Computed values

CaGe2O5 [Pbam], Sn substituting for Ge (6-fold site), 1 in 8 | DFT (r2SCAN) | lattice constant a: 7.354 Å | lattice constant b: 8.356 Å | lattice constant c: 5.809 Å | mean distance from the doped site to its 6 nearest neighbours: 2.036 Å | change in volume per atom: 2.829 %
Yb<sub>2</sub>CdS<sub>4</sub> [I4<sub>1</sub>/amd, #141], Ag substituting for Cd (Ag<sub>Cd</sub>), on 1 of 4 sublattice sites | DFT (r2SCAN) | lattice constant a: 7.852 Å | lattice constant c: 11.08 Å | mean distance from the doped site to its 4 nearest neighbours: 2.530 Å | change in volume per atom: -0.648 %
Sc2Fe3Ir [P63/mmc], Mn substituting for Fe, 1 in 18 | DFT (r2SCAN) (remark: doubtful) | lattice constant a: 4.974 Å | lattice constant c: 8.425 Å | mean distance from the doped site to its 12 nearest neighbours: 2.767 Å | change in volume per atom: 0.794 %
kesterite Cu<sub>2</sub>ZnSnSe<sub>4</sub>, As substituting for Cu (As<sub>Cu</sub>) (site 1 of 2), on 1 of 8 sublattice sites | DFT (r2SCAN) | lattice constant a: 5.771 Å | lattice constant c: 11.53 Å | mean distance from the doped site to its 4 nearest neighbours: 2.646 Å | change in volume per atom: 3.820 %
A15 V3Au [Pm-3n], Li substituting for Au, 1 in 8 | DFT (r2SCAN) | lattice constant a: 4.823 Å | mean distance from the doped site to its 12 nearest neighbours: 2.615 Å | change in volume per atom: -1.069 %
Au2Zn2Al [P2/c], Si substituting for Al, 1 in 6 | DFT (r2SCAN) | lattice constant a: 4.396 Å | lattice constant b: 9.008 Å | lattice constant c: 6.331 Å | mean distance from the doped site to its 12 nearest neighbours: 2.918 Å | change in volume per atom: 0.133 %
Ag<sub>3</sub>AsO<sub>4</sub> [P-43n, #218], Hg substituting for Ag (Hg<sub>Ag</sub>), Hg doping level: 16.7% | DFT (r2SCAN) | lattice constant a: 6.189 Å | mean distance from the doped site to its 4 nearest neighbours: 2.446 Å | change in volume per atom: 2.424 %
Rb<sub>2</sub>OsF<sub>6</sub> [P-3m1, #164] | DFT (r2SCAN) | lattice constant a: 5.968 Å | lattice constant c: 4.764 Å
Al2CO [P-4m2] | DFT (r2SCAN) | lattice constant a: 3.274 Å | lattice constant c: 4.140 Å
IrIn3 [P42/mnm], Ag substituting for In (8-fold site), 1 in 24 | DFT (r2SCAN) | lattice constant a: 7.026 Å | lattice constant c: 7.274 Å | mean distance from the doped site to its 8 nearest neighbours: 2.923 Å | change in volume per atom: -0.130 %
LaCu<sub>2</sub>Bi<sub>2</sub>S<sub>2</sub>O<sub>4</sub> [I4/mmm, #139] | r²SCAN+D3(BJ) | lattice constant a: 3.918 Å | lattice constant c: 23.64 Å
BaMgAg<sub>2</sub>In<sub>2</sub> [C2/m, #12], Rb substituting for Ba (Rb<sub>Ba</sub>), on 1 of 4 sublattice sites | DFT (r2SCAN) | lattice constant a: 8.254 Å | lattice constant b: 4.772 Å | lattice constant c: 8.207 Å | mean distance from the doped site to its 14 nearest neighbours: 3.896 Å | change in volume per atom: 1.123 %
ordered Sn<sub>0.25</sub>Ge<sub>0.375</sub>Si<sub>0.375</sub> [P3m1, #156], ε<sub>biaxial</sub> = -1.5%, strain plane (0001) in the ordered-cell basis | DFT-PBEsol | lattice constant a: 4.033 Å | lattice constant c: 13.55 Å
B<sub>6</sub>P<sub>5</sub>Sb [Cm, #8] | DFT (r2SCAN) | lattice constant a: 17.12 Å | lattice constant b: 3.290 Å | lattice constant c: 5.715 Å
CuPN2 [I-42d], In substituting for P, 1 in 8 | DFT (r2SCAN) | lattice constant a: 4.489 Å | lattice constant c: 7.943 Å | mean distance from the doped site to its 4 nearest neighbours: 2.067 Å | change in volume per atom: 4.579 %
Y<sub>2</sub>Pd<sub>3</sub>ZnSi<sub>4</sub> [P-4m2, #115], Co substituting for Pd (Co<sub>Pd</sub>) (4-fold site), on 1 of 12 sublattice sites | DFT (r2SCAN) | lattice constant a: 4.063 Å | lattice constant c: 10.23 Å | mean distance from the doped site to its 4 nearest neighbours: 2.353 Å | change in volume per atom: -0.931 %
Ni<sub>4</sub>Cu<sub>5</sub> [I4/mmm, #139], Mn substituting for Ni (Mn<sub>Ni</sub>), on 1 of 12 sublattice sites | DFT (r2SCAN) | lattice constant a: 7.507 Å | lattice constant c: 3.545 Å | mean distance from the doped site to its 12 nearest neighbours: 2.513 Å | change in volume per atom: 1.018 %
Ti5Ga3 [I4/mcm] | DFT (r2SCAN) | lattice constant a: 10.23 Å | lattice constant c: 4.955 Å | density: 5.749 g/cm³ | mean distance to the nearest neighbour: 2.641 Å | shortest distance between two atoms: 2.478 Å [lab value: a = 10.218 Å (D8_m (W5Si3 type))]
Mn3Al9Si [P63/mmc], Ag substituting for Mn, 1 in 6 | DFT (r2SCAN) | lattice constant a: 7.527 Å | lattice constant c: 7.726 Å | mean distance from the doped site to its 12 nearest neighbours: 2.693 Å | change in volume per atom: 2.311 %
Sc3Fe7Ga2 [C2/m] | DFT (r2SCAN) | lattice constant a: 8.728 Å | lattice constant b: 5.039 Å | lattice constant c: 8.505 Å
Ca<sub>2</sub>Bi<sub>2</sub>Se<sub>5</sub> [P-3m1, #164], As substituting for Se (As<sub>Se</sub>) (next to 3 Bi), As doping level: 20% | r²SCAN+D3(BJ) | lattice constant a: 4.136 Å | lattice constant c: 16.50 Å | mean distance from the doped site to its 3 nearest neighbours: 2.788 Å | change in volume per atom: -1.801 %
Ru<sub>3</sub>RhAl<sub>4</sub> [P4/mmm, #123], Sn substituting for Al (Sn<sub>Al</sub>) (next to 4 Rh and 4 Ru), on 1 of 16 sublattice sites | DFT (r2SCAN) | lattice constant a: 2.995 Å | lattice constant c: 12.00 Å | mean distance from the doped site to its 8 nearest neighbours: 2.642 Å | change in volume per atom: 1.611 %
NiZn<sub>2</sub>O<sub>4</sub> [Imma, #74], Cu substituting for Zn (Cu<sub>Zn</sub>) (6-fold site), on 1 of 8 sublattice sites | DFT (r2SCAN) | lattice constant a: 5.717 Å | lattice constant b: 5.743 Å | lattice constant c: 8.573 Å | mean distance from the doped site to its 6 nearest neighbours: 2.006 Å | change in volume per atom: -0.500 %
ordered In<sub>0.625</sub>Al<sub>0.375</sub>As<sub>0.75</sub>Sb<sub>0.25</sub> [P1, #1] | DFT (r2SCAN) | lattice constant a: 4.295 Å | lattice constant b: 9.597 Å | lattice constant c: 11.33 Å
Co<sub>4</sub>NiCu<sub>3</sub> [R-3m, #166] | DFT (r2SCAN) | lattice constant a: 4.984 Å | lattice constant c: 12.29 Å
ordered AgInS<sub>0.5</sub>Te<sub>1.5</sub> [C2, #5], P substituting for S (P<sub>S</sub>), on 1 of 4 sublattice sites | DFT (r2SCAN) | lattice constant a: 13.96 Å | lattice constant b: 6.349 Å | lattice constant c: 6.295 Å | mean distance from the doped site to its 4 nearest neighbours: 2.469 Å | change in volume per atom: -0.301 %
V2RhGa [I4/mmm] | DFT (r2SCAN) | lattice constant a: 4.128 Å | lattice constant c: 12.59 Å | density: 8.499 g/cm³ | mean distance to the nearest neighbour: 2.553 Å | shortest distance between two atoms: 2.552 Å
BaAgBi [P4/nmm, #129], Cd substituting for Ag (Cd<sub>Ag</sub>), on 1 of 8 sublattice sites | DFT (r2SCAN) | lattice constant a: 5.108 Å | lattice constant c: 7.718 Å | mean distance from the doped site to its 4 nearest neighbours: 3.086 Å | change in volume per atom: 1.048 %
Cd7Se6Te [R3m], Ag substituting for Cd (site 5 of 7), 1 in 21 | DFT (r2SCAN) | lattice constant a: 4.364 Å | lattice constant c: 75.30 Å | mean distance from the doped site to its 4 nearest neighbours: 2.638 Å | change in volume per atom: -0.477 %
Pd20Te7 [R-3], Au substituting for Pd (site 3 of 4), 1 in 20 | DFT (r2SCAN) | lattice constant a: 12.00 Å | lattice constant c: 11.21 Å | mean distance from the doped site to its 10 nearest neighbours: 2.919 Å | change in volume per atom: 0.678 %
delafossite CuGaO2 [R-3m], Mn substituting for Cu, 7.69% Mn | DFT (r2SCAN) | lattice constant a: 2.967 Å | lattice constant c: 17.22 Å | mean distance from the doped site to its 2 nearest neighbours: 1.905 Å | change in volume per atom: 0.501 %
AuCu3Sn2Bi2 [P3m1] | DFT-PBEsol | lattice constant a: 4.293 Å | lattice constant c: 10.36 Å